First-principles data

[HSE06 on r2SCAN geometries] Si [Fd3̄m, no. 227], Cl interstitial at the interstitial-type Frank partial dislocation, Burgers vector 1/3⟨111⟩, line along ⟨110⟩, fault plane (111), core structure: 5/7 ring, with every atom fourfold, one defect per 15.4 Å of line (remark: the same calculation in r2SCAN missed its lab check): binding energy to the dislocation (positive if they attract, Fermi level 0.19 eV above the valence band) = 2.16 eV, binding energy to the dislocation (positive if they attract, Fermi level 0.8 eV above the valence band) = 2.16 eV
[r²SCAN] SiC [P6₃mc, no. 186], substitutional B on the C site at the C-core 90° Shockley partial in the basal plane, 4H polytype, Burgers vector 1/3⟨1-100⟩, line along ⟨11-20⟩, glide plane (0001), core structure: glide set, with the single-period reconstruction, one defect per 12.3 Å of line (remark: this method missed its lab check in Si): binding energy to the dislocation (positive if they attract, charge -1) = 1.11 eV, binding energy to the dislocation (positive if they attract, charge +1) = 2.32 eV, binding energy to the dislocation (positive if they attract, charge 0) = 1.86 eV
[HSE06 on r2SCAN geometries] GaAs [F4̄3m, no. 216], Cr_Ga at the As core of the 90° Shockley partial dislocation, Burgers vector 1/6⟨112⟩, line along ⟨110⟩, glide plane (111), core structure: glide set, with the double-period reconstruction, one defect per 16.0 Å of line (remark: the same calculation in r2SCAN missed its lab check in Si; includes the potential of a charged line, which depends on the cell): binding energy to the dislocation (positive if they attract, charge -1) = 1.31 eV